MoCu3 (Pmm2) was studied in DFT-PBEsol, where its density of states within about 0.2 eV of the Fermi level equals 0.623 states/eV per atom, its mean Fermi velocity equals 3.053 10⁵ m/s, its Drude plasma energy (mean over directions) equals 4.714 eV and its resistivity times mean free path, ρλ (mean over directions) equals 11.29 10⁻¹⁶ Ω m².